First-principles data

La4Sr (space group #139), strontium-site europium, 1 of 5 replaced | DFT-r2SCAN | spin polarisation of the electronic states near the Fermi level 24.13 % | net magnetic moment of the simulation cell (spin only) 5.542 Bohr magnetons | maximum atom-resolved spin moment 7.558 Bohr magnetons
(110) InPd2Gd surface (space group #225), d_slab = 4.8 Å | HISS | spin polarisation of the electronic states near the Fermi level 11.75 % | maximum atom-resolved spin moment 7.086 Bohr magnetons